DFT results

Q: What does PBEsol give for Cu2TlSe2 in I4/mmm, #139?
A: The ρλ product along [001] is 45.30 10⁻¹⁶ Ω m².

Task: estimate the PBE result for PdBi in P6_3/mmc, #194.
Answer: ρλ product along [001] 11.50 10⁻¹⁶ Ω m²

Q: What does PBEsol give for SrCu2Ge2 in I4/mmm, #139?
A: The ρλ product along [001] is 10.05 10⁻¹⁶ Ω m².

Task: estimate the PBEsol result for theta-Al2Cu (3 GPa).
Answer: ρλ product along [001] 6.729 10⁻¹⁶ Ω m²

Task: estimate the PBE result for LaAl2Ge2 in P-3m1, #164.
Answer: ρλ product along [001] 68.80 10⁻¹⁶ Ω m²